First-principles data

[HSE06] tetragonal SeSiY2 [I41/amd]: calculated bandgap = 0.00 eV
[HSE06] orthorhombic CdCsNpS3 [Cmcm]: calculated bandgap = 2.39 eV
[HSE06] triclinic Al2B28Cd [P1]: calculated bandgap = 1.32 eV
[HSE06] rhombohedral SiTe3Ti [R-3]: calculated bandgap = 1.10 eV
[r2SCAN+rVV10] tetragonal CaInNSr2 [P4/mmm]: calculated bandgap = 0.00 eV
[r2SCAN] rhombohedral Mo2Ta2W3 [R-3m]: calculated bandgap = 0.00 eV
[HSE06] rhombohedral AsCuGeSe [R3m]: calculated bandgap = 0.00 eV
[r2SCAN] tetragonal IrO6Sb2 [P42/mnm]: calculated bandgap = 0.00 eV
[HSE06] orthorhombic ClH5Sr3 [Cmcm]: calculated bandgap = 3.22 eV
[HSE06] orthorhombic perovskite EuNbO3: calculated bandgap = 0.00 eV
[HSE06] rhombohedral ClH4K5 [R-3m]: calculated bandgap = 4.68 eV
[HSE06] cubic double perovskite O6Sr2WZn: calculated bandgap = 4.50 eV
[HSE06] triclinic As2AuF12 [P-1]: calculated bandgap = 3.19 eV
[HSE06] Hf2TiPd2Cu2As4 [Pm]: calculated bandgap = 0.00 eV
[r2SCAN] orthorhombic Al5BaRh2 [Immm]: calculated bandgap = 0.00 eV
[HSE06] monoclinic C2H10As2N2O4 [C2/c]: calculated bandgap = 4.77 eV